* Ca-Si co-doped h-BN-like Al0.67Sc0.33N (4.17% Ca, 4.17% Si of cation sites), constrained to be planar, relaxed lattice parameters and positions (zero stress), one Al28Sc16Si2Ca2N48 SQS, no configurational averaging: PBEsol (remark: not checked against measurements) energy relative to the wurtzite phase 51.3 meV per formula unit
* layered h-AlN (constrained to planar sheets), under no external stress: RPA@r2SCAN on r2SCAN+rVV10 geometries (remark: not checked against measurements) energy relative to the wurtzite phase 237.4 meV per formula unit
* rocksalt-phase Al0.75Sc0.25N, O on 12.5% of anion sites, compensating cation vacancies on 4.17% of cation sites, relaxed lattice parameters and positions (zero stress), one Al34Sc12N42O6 SQS, no configurational averaging: PBEsol (remark: the same calculation in r2SCAN+rVV10 missed its lab check) energy relative to the wurtzite phase 60.1 meV per formula unit
* rock salt AlN with Ca on 4.17% of the cation sites and Ti on 4.17% of the cation sites, stress-free, one quasi-random Al44Ca2Ti2N48 cell: LDA (remark: the same calculation in r2SCAN+rVV10 missed its lab check) energy relative to the wurtzite phase 178.3 meV per formula unit
* layered hexagonal (held flat) Al0.83Sc0.17N with In on 16.7% of the cation sites, stress-free, one quasi-random Al32Sc8In8N48 cell: r2SCAN+rVV10 (remark: not checked against measurements) energy relative to the wurtzite phase 216.9 meV per formula unit
* vacancy-compensated Hf-doped zinc-blende Al0.75Sc0.25N (Hf on 18.8% and vacancies on 6.25% of cation sites), relaxed lattice parameters and positions (zero stress), one Al24Sc12Hf9N48 SQS, no configurational averaging: HSE06 on r2SCAN+rVV10 geometries (remark: not checked against measurements) energy relative to the wurtzite phase 158.4 meV per formula unit
* Li/V co-doped rocksalt AlN with 16.7% Li and 16.7% V on the cation sites, relaxed lattice parameters and positions (zero stress), one Al32Li8V8N48 SQS, no configurational averaging: HSE06 on r2SCAN+rVV10 geometries (remark: the same calculation in r2SCAN+rVV10 missed its lab check; a structure wasn't relaxed in its final electronic state; a structure has almost no gap, so the k-mesh may be too coarse; sensitive to the k-mesh or electronic state) energy relative to the wurtzite phase 31.7 meV per formula unit
* GaN in the NaCl (B1) structure containing 25% dysprosium on the metal sites, relaxed lattice parameters and positions (zero stress), one Ga36Dy12N48 SQS, no configurational averaging: r2SCAN+rVV10 (remark: this method missed its lab check) energy relative to the wurtzite phase 536.8 meV per formula unit
* zinc blende GaN co-doped with 8.33% Zn and 8.33% Ti on the cation sites, relaxed lattice parameters and positions (zero stress), one Ga40Zn4Ti4N48 SQS, no configurational averaging: LDA (remark: not checked against measurements) energy relative to the wurtzite phase -3.7 meV per formula unit
* zinc-blende-type AlN alloyed with Sc at a cation fraction of 25%, relaxed lattice parameters and positions (zero stress), one Al36Sc12N48 SQS, no configurational averaging: PBEsol (remark: not checked against measurements) energy relative to the wurtzite phase 93.4 meV per formula unit
* rock-salt ZnO with 2.08% Ti substitution and 2.08% compensating cation vacancies (both per cation site), relaxed lattice parameters and positions (zero stress), one Zn46TiO48 SQS, no configurational averaging: PBEsol (remark: the same calculation in r2SCAN+rVV10 missed its lab check) energy relative to the wurtzite phase 186.1 meV per formula unit
* zinc blende GaN co-doped with 4.17% Zn and 2.08% Nb on the cation sites, relaxed lattice parameters and positions (zero stress), one Ga45Zn2NbN48 SQS, no configurational averaging: r2SCAN (remark: not checked against measurements) energy relative to the wurtzite phase 23.5 meV per formula unit
* zinc blende AlN with La on 16.7% of the cation sites, stress-free, one quasi-random Al40La8N48 cell: PBEsol (remark: not checked against measurements) energy relative to the wurtzite phase -43.6 meV per formula unit
* Zn-Hf co-doped h-BN-like GaN (12.5% Zn, 12.5% Hf of cation sites), constrained to be planar, relaxed lattice parameters and positions (zero stress), one Ga36Zn6Hf6N48 SQS, no configurational averaging: r2SCAN+rVV10 (remark: not checked against measurements) energy relative to the wurtzite phase 312.9 meV per formula unit
* rock-salt GaN with 6.25% Hf substitution and 2.08% compensating cation vacancies (both per cation site), relaxed lattice parameters and positions (zero stress), one Ga44Hf3N48 SQS, no configurational averaging: LDA (remark: the same calculation in r2SCAN+rVV10 missed its lab check) energy relative to the wurtzite phase 700.6 meV per formula unit
* zinc blende AlN with Ca on 25% of the cation sites and Ti on 25% of the cation sites, stress-free, one quasi-random Al24Ca12Ti12N48 cell: LDA (remark: not checked against measurements) energy relative to the wurtzite phase 148.2 meV per formula unit
* zinc blende AlN with B on 8.33% of the cation sites and Lu on 8.33% of the cation sites, stress-free, one quasi-random Al40B4Lu4N48 cell: r2SCAN (remark: not checked against measurements) energy relative to the wurtzite phase 49.4 meV per formula unit
* Nd-substituted AlN in the layered hexagonal phase, kept flat, with Nd at 25% cation-site occupancy, relaxed lattice parameters and positions (zero stress), one Al36Nd12N48 SQS, no configurational averaging: LDA (remark: not checked against measurements) energy relative to the wurtzite phase 266.5 meV per formula unit
* Zn/Zr co-doped rocksalt AlN with 25% Zn and 25% Zr on the cation sites, relaxed lattice parameters and positions (zero stress), one Al24Zn12Zr12N48 SQS, no configurational averaging: r2SCAN+rVV10 (remark: this method missed its lab check) energy relative to the wurtzite phase 212.8 meV per formula unit
* Zn-Si co-doped h-BN-like AlN (4.17% Zn, 4.17% Si of cation sites), constrained to be planar, relaxed lattice parameters and positions (zero stress), one Al44Zn2Si2N48 SQS, no configurational averaging: LDA (remark: not checked against measurements) energy relative to the wurtzite phase 212.2 meV per formula unit
* Ga0.75Sc0.25N in the NaCl (B1) structure containing 4.17% boron on the metal sites, relaxed lattice parameters and positions (zero stress), one Ga34Sc12B2N48 SQS, no configurational averaging: LDA (remark: the same calculation in r2SCAN+rVV10 missed its lab check) energy relative to the wurtzite phase 428.5 meV per formula unit
* Gd-substituted GaN in the layered hexagonal phase, kept flat, with Gd at 4.17% cation-site occupancy, relaxed lattice parameters and positions (zero stress), one Ga46Gd2N48 SQS, no configurational averaging: r2SCAN (remark: not checked against measurements) energy relative to the wurtzite phase 464.6 meV per formula unit
* vacancy-compensated Hf-doped zinc-blende AlN (Hf on 6.25% and vacancies on 2.08% of cation sites), relaxed lattice parameters and positions (zero stress), one Al44Hf3N48 SQS, no configurational averaging: LDA (remark: not checked against measurements) energy relative to the wurtzite phase 59.4 meV per formula unit